Simulation summary

r²SCAN gives tetragonal CuAuGa in P4_2/mmc an Au-site Vzz of 32.3 ×10²¹ V/m² and a gold electric field gradient (EFG) asymmetry parameter of 0.28.

r²SCAN predicts that rhombohedral Sc2Mg2C in R-3m has a plasma frequency ωp of 2.59 eV, a r.m.s. Fermi speed of 3.98 ×10⁵ m/s, an electrical resistivity times electron MFP of 32.0 ×10⁻¹⁶ Ω m², a lowest free-carrier plasma energy of 1.14 eV, a largest principal plasma frequency of 3.07 eV and a product of bulk resistivity and mean free path (ρ0λ) along the optimal axis of 23.5 ×10⁻¹⁶ Ω m².